Calculated properties

crystal & system & functional & remark & result \\
\hline
gas-phase metathesis of Ni(CH$_2$CHCH$_2$)$_2$ with SiH$_3$N(CH$_3$)$_2$ yielding Ni(CH$_2$CHCH$_2$)(N(CH$_3$)$_2$) and SiH$_3$CH$_2$CHCH$_2$ & - & PBE0-D3(BJ)//ωB97X-D3(BJ) & not checked against measurements & relative enthalpy ΔH of the singlet TS in step 1 of 2 at 298 K (separated reactants as zero) 115.8 kJ/mol \\
gas-phase silylation Ir(acac)(cod) + SiH$_2$Cl$_2$ → Ir(SiHCl$_2$)(cod) + Hacac & Hacac: acetylacetone (enol), acac: acetylacetonate, cod: 1,5-cyclooctadiene & PBE0-D3(BJ)//ωB97X-D3(BJ) & not checked against measurements & relative enthalpy ΔH of the singlet TS in step 1 of 2 at 298 K (separated reactants as zero) -0.1 kJ/mol \\
the gas-phase protolysis Ta(OH)3I2 + H2O → Ta(OH)4I + HI & - & PW6B95-D3(BJ)//ωB97X-D3(BJ) & the same calculation in ωB97M-V missed its lab check on activation energies & relative enthalpy ΔH of the singlet TS in step 1 of 2 at 298 K (separated reactants as zero) -18.4 kJ/mol \\
the gas-phase oxidative addition IrCp + CH4 → IrH(CH3)Cp & - & PBE0-D3(BJ)//ωB97X-D3(BJ) & the same calculation in ωB97M-V missed its lab check on activation energies; DFT didn't confirm the whole path; strong spin-orbit coupling is left out & enthalpy of the activated complex at 298 K relative to the separated-reactant asymptote (triplet route, elementary step 2 of 2) -76.4 kJ/mol \\